{"formula": "rhombohedral AlLaO3", "case": "hydrogen in an interstitial position, at the global minimum of its migration energy profile", "xc": "HSE06", "remark": "rough, as the host's stress is far from linear; a rival form or path lies close; not checked against measurements", "lowest principal value of the elastic dipole tensor for q = -1, EF = E_VBM (positive = expansive) [eV]": -3.9, "intermediate principal value of the force dipole tensor (elastic dipole, positive for dilation of the crystal) in the -1 charge state, EF at the valence band top [eV]": 12.8, "largest eigenvalue of the defect force-dipole tensor at charge -1, with the Fermi level at the valence band edge (positive when the defect expands the lattice) [eV]": 14.8}
{"formula": "Rh", "case": "tungsten-vacancy complex, at the global minimum of its migration energy profile", "xc": "r²SCAN", "remark": "a rival form or path lies close; the same calculation in PBEsol missed its lab check", "minimum principal component of the elastic dipole tensor (positive = expansive) [eV]": -5.4, "middle principal value of the elastic dipole tensor Pij (positive = expands the crystal) [eV]": -5.4, "P1 (elastic dipole principal values ordered P1 ≥ P2 ≥ P3, positive for dilatation of the crystal) [eV]": -5.3}
{"formula": "α-MoSi2", "sg": "I4/mmm", "case": "vanadium (V, which isn't a vacancy) on Mo's site", "xc": "RPBE", "remark": "not checked against measurements", "minimum principal component of the elastic dipole tensor (positive = expansive) [eV]": -3.8, "middle principal value of the elastic dipole tensor Pij (positive = expands the crystal) [eV]": -3.8, "P1 (elastic dipole principal values ordered P1 ≥ P2 ≥ P3, positive for dilatation of the crystal) [eV]": -0.5}
{"formula": "monoclinic ZrO2", "sg": "P21/c", "case": "Rh on Zr's site, in its lowest form at each charge", "xc": "DD-r2SCAN", "remark": "not checked against measurements", "lowest principal value of the elastic dipole tensor for q = -1, EF = E_VBM (positive = expansive) [eV]": -8.7, "intermediate principal value of the force dipole tensor (elastic dipole, positive for dilation of the crystal) in the -1 charge state, EF at the valence band top [eV]": -0.5, "largest eigenvalue of the defect force-dipole tensor at charge -1, with the Fermi level at the valence band edge (positive when the defect expands the lattice) [eV]": 4.8}